Simulation summary

Within DD-RSH-CAM, Se-site Te in cubic ordered Mg₀.₂₅Zn₀.₇₅Se (P-43m, cubic) (an ordered alloy) (remark: a charge may not be stable; a further charge may be stable) is found to have a most positive thermodynamically stable charge state of 2 e and a lowest stable charge state of 0.00 e.
Pd on In's site in InAl7N8 (Cm) (an ordered alloy) was studied in HSE06 hybrid DFT (remark: a charge may not be stable), where its most positive thermodynamically stable charge state equals 2 e and its lowest stable charge state equals -3 e.
Within HSE06 hybrid DFT, La-site As in rhombohedral AlLaO₃ is found to have a most positive thermodynamically stable charge state of 2 e and a lowest stable charge state of -2 e.
Within DD-RSH-CAM, La on In's site in InAl3As4 (P-43m) (an ordered alloy) (remark: a charge may not be stable) is found to have a most positive thermodynamically stable charge state of 1 e and a lowest stable charge state of 0.00 e.
Within DD-RSH-CAM, a N interstitial defect in cubic ordered AlSb₀.₇₅As₀.₂₅ (P-43m, cubic) (an ordered alloy) (remark: a lower state may be missing; a further charge may be stable; this method missed its lab check) is found to have a most positive thermodynamically stable charge state of 1 e and a lowest stable charge state of -3 e.
Mg-site Ge in cubic ordered Mg₀.₁₂₅Zn₀.₈₇₅Se (F-43m, cubic) (an ordered alloy) was studied in DD-RSH-CAM (remark: a further charge may be stable), where its most positive thermodynamically stable charge state equals 2 e and its lowest stable charge state equals 0.00 e.
Within r2SCAN+rVV10 with HSE06 band edges, Cd-site Pb in CdTe (remark: a further charge may be stable; a charge may not be stable) is found to have a most positive thermodynamically stable charge state of 2 e.
Mg-site Cu in orthorhombic ordered Mg₀.₅Zn₀.₅O (Pmc2₁, orthorhombic) (an ordered alloy) was studied in DD-RSH-CAM (remark: a further charge may be stable; this method missed its lab check), where its most positive thermodynamically stable charge state equals 3 e and its lowest stable charge state equals 0.00 e.
Within HSE06 hybrid DFT, In-site Re in cubic ordered In₀.₂₅Al₀.₇₅P (P-43m, cubic) (an ordered alloy) (remark: a charge may not be stable) is found to have a most positive thermodynamically stable charge state of 2 e.
Within DD-RSH-CAM, Ir on B's site in cubic BAs (F-43m) (remark: a charge may not be stable) is found to have a most positive thermodynamically stable charge state of 2 e.
Er on Hf's site in 1T-HfS2 (P-3m1) was studied in r2SCAN+rVV10 with HSE06 band edges (remark: this method missed its lab check), where its most positive thermodynamically stable charge state equals 0.00 e and its lowest stable charge state equals -1 e.
Within DD-RSH-CAM, Ga-site Bi in tetragonal ordered Ga₀.₅Al₀.₅Sb (P-4m2, tetragonal) (an ordered alloy) (remark: a charge may not be stable) is found to have a most positive thermodynamically stable charge state of 2 e.